compound; space group; system; functional; result
L10 TiGa; P4/mmm; (110) surface, 3.9 Å film; DFT (PBEsol); "average nearest-neighbour interatomic distance 2.767 Å; film thickness measured between the outermost atomic centers 1.974 Å; shortest interatomic distance 2.764 Å"
AlAgCo; P3m1; (11-20)-oriented surface, 7.0 Å film; DFT (PBE); "average nearest-neighbour interatomic distance 2.478 Å; film thickness measured between the outermost atomic centers 5.846 Å; shortest interatomic distance 2.280 Å"
CsCl-type FeV; -; (110)-oriented surface, 8.0 Å film; DFT (PBEsol); "average nearest-neighbour interatomic distance 2.382 Å; film thickness measured between the outermost atomic centers 6.140 Å; shortest interatomic distance 2.290 Å"
Mo2SSe3; P2/m; sheet, 1 layer; PBE+D3(BJ); "average nearest-neighbour interatomic distance 2.465 Å; distance between the outermost atomic planes 3.402 Å; lattice constant a 3.247 Å; unit cell dimension b 5.620 Å"
rutile (titania); -; (100)-oriented surface, 6.9 Å film; DFT (PBEsol); "average nearest-neighbour interatomic distance 1.867 Å; film thickness measured between the outermost atomic centers 6.457 Å; shortest interatomic distance 1.840 Å"
fluorite-type CuAl2; Fm-3m; (111)-oriented surface, 13.2 Å film; r2SCAN meta-GGA; "average nearest-neighbour interatomic distance 2.455 Å; film thickness measured between the outermost atomic centers 11.20 Å; shortest interatomic distance 2.426 Å"
Ga6Te2SeS3; -; sheet; DFT (PBE); "average nearest-neighbour interatomic distance 2.478 Å; distance between the outermost atomic planes 4.890 Å; lattice constant a 6.650 Å; average bond length from Se to its 3 closest atoms 2.465 Å; average bond length from Te to its 3 closest atoms 2.645 Å"
Cu2SrO3; Cmmm; (100)-oriented surface, 6.0 Å film; DFT (PBE); "average nearest-neighbour interatomic distance 2.029 Å; film thickness measured between the outermost atomic centers 4.099 Å; shortest interatomic distance 1.881 Å"